Computed values

## monoclinic HfO<sub>2</sub>, Ti incorporated on the Hf sublattice neighboring Sn incorporated on the Hf sublattice (TiHf–SnHf), charge +1, spin 1/2, about C1 symmetry, nucleus: O with 3 Hf at 2.03 to 2.15 Å, 2.72 Å from the atom with the most spin
r2SCAN on HSE06 geometries results
remark: in a test radical the isotropic part was over 25% off the all-electron value
Fermi contact hyperfine coupling a<sub>iso</sub> of ¹⁷O: -10.0 MHz
anisotropic part b of the ¹⁷O hyperfine interaction (A∥ = a<sub>iso</sub> + 2b): -9.49 MHz

## monoclinic ZrO<sub>2</sub> (P2<sub>1</sub>/c, #14), H in an interstitial position neighboring La incorporated on the Zr sublattice (H<sub>i</sub>–La<sub>Zr</sub>), charge -1, spin 1/2, about C1 symmetry, nucleus: O with 3 Zr at 2.13 to 2.21 Å and 1 La at 2.43 Å, 2.2 Å from the atom with the most spin
DD-PBE0 on HSE06 geometries results
remark: this charge is never the stable one
Fermi contact hyperfine coupling a<sub>iso</sub> of ¹⁷O: -1.47 MHz
anisotropic part b of the ¹⁷O hyperfine interaction (A∥ = a<sub>iso</sub> + 2b): -3.73 MHz
quadrupolar coupling constant χ of oxygen-17: 0.98 MHz
integrated spin magnetization in the atom's Voronoi volume: 0.048 electrons

## alpha-Al2O3 (R-3c), Na on Al's site, charge -1, spin 1/2, about C1 symmetry, nucleus: O with 3 Al at 1.87 to 1.96 Å and 1 Na at 2.10 Å, with the most spin
r2SCAN on HSE06 geometries results
remark: in a test radical the isotropic part was over 25% off the all-electron value
Fermi contact hyperfine coupling a<sub>iso</sub> of ¹⁷O: -79.8 MHz
anisotropic part b of the ¹⁷O hyperfine interaction (A∥ = a<sub>iso</sub> + 2b): -93.3 MHz